AM05 run on Sr₃SeTe₂ (space group No. 71), (001) face, 13.8 Å thick layer finished: EA = 2.3 eV
HSEsol run on wurtzite CdO (space group No. 186), (112̄0) face, 5.4 Å thick layer finished: EA = 4.7 eV
HSE06 hybrid DFT run on KSmS2 (space group R-3m), (11-20) surface, 4.1 Å film (remark: doubtful) finished: EA = 3.0 eV
r2SCAN meta-GGA run on hexagonal La₂O₃ (space group No. 164), (101̄1) face, 8.9 Å thick layer finished: EA = 0.7 eV [measured: La2O3 (P-3m1): electron affinity 1.9 eV]
rev-vdW-DF2 run on Cd₄HgTe₅ (space group No. 119), (100) face, 9.2 Å thick layer finished: EA = 4.0 eV
HSE12s run on BiIn₃Sb₂Te₉ (space group No. 8), two-dimensional crystal, 2 ML (remark: doubtful) finished: EA = 5.0 eV
r2SCAN+D4 run on GaAlP₂ (space group No. 11), (001) face, 12.9 Å thick layer finished: EA = 3.8 eV
r2SCAN meta-GGA run on Y₂Zr₂O₇ (space group No. 12), (010) face, 4.7 Å thick layer finished: EA = 1.5 eV
MGGAC run on CaMgP₂Se₆ (space group No. 146), two-dimensional crystal, 2 ML finished: EA = 3.9 eV
DFT (PBEsol) run on Zn₃Sb₂ (space group No. 2), (100) face, 16.9 Å thick layer finished: EA = 4.1 eV
DFT (PBEsol) run on BeZn₃SeTe₃ (space group No. 8), (010) face, 10.3 Å thick layer finished: EA = 3.4 eV
HSE06 hybrid DFT run on CdZnS₂ (space group No. 8), (010) face, 9.8 Å thick layer finished: EA = 3.7 eV